* Si$_{3}$H (P$\bar{3}$m1, #164): rev-vdW-DF2 E$_{form}$ 0.04 eV atom⁻¹
* GeSb$_{2}$Se$_{2}$Te$_{2}$ (R3m, #160), 2D slab, 1 ML: rev-vdW-DF2 (remark: doubtful) IP 5.26 eV
* HfTaSe$_{3}$Te (Pm, #6), neutral Se vacancy (site 3 of 6), 24-site supercell: PBE+D3(BJ) average DOS within approximately ±0.4 eV of the Fermi level 0.458 states/eV per atom
* Al4P3As (R3m): PBE+D3 (remark: doubtful: it includes the strain energy of another functional's geometry) E$_{form}$ -0.62 eV atom⁻¹
* FeCoN (Pmn21), (100) surface, 4.2 Å film: DFT-LDA average DOS within approximately ±0.2 eV of the Fermi level 1.252 states/eV per atom, spin polarisation of the electronic states near the Fermi level -53.37 %, max. atomic spin moment m$_{s}$ 2.121 μ_B
* In$_{2}$GaAlSb$_{4}$ (Cm, #8): PET-OMAD-S (machine-learned potential) volume per atom 31.7 A^3/atom
* TaMnSi$_{4}$ (C2/m, #12), (100) face, slab thickness = 7.8 Å: GGA-PBEsol average DOS within approximately ±0.2 eV of the Fermi level 0.583 states/eV per atom, spin polarisation of the electronic states near the Fermi level 11.51 %, max. atomic spin moment m$_{s}$ 1.423 μ_B
* ordered In$_{0.5}$Ga$_{0.5}$N (P3m1, #156), neutral Ga-on-In antisite defect, 36-atom cell, chemical potentials of the pure elements: GGA-PBEsol formation energy -1.37 eV